DFT results

HSE06 hybrid DFT predicts that a Te vacancy defect (VTe) in rhombohedral Bi2TeS2 (R3m, no. 160) (remark: further charges may be stable) has a (0/2+) CTL above the VBM of 0.87 eV and a (0/2+) CTL below the CBM of 0.28 eV. HSE06 + SOC predicts that p-type carriers in monoclinic Ag2SiS3 (P21/c, no. 14) has a max. power factor/τ (T = 900 K) of 19 ×10¹⁰ W/(m K² s). HSE06 hybrid DFT predicts that Co at an interstitial site (Co_i) in a-ZnSnO3 (remark: this method failed its lab check; a learned potential made the glass; only 2 of 6 sites gave a value) has a σ[ε(+2/0)] over sites, level referenced to the VBM of 0.05 eV. r2SCAN meta-GGA predicts that rhombohedral Sc4Ru2PtSn (R-3m, no. 166) has a V_zz at the Pt nucleus of 3.43 ×10²¹ V/m² and an electric field gradient asymmetry η at the platinum nucleus of 0.00.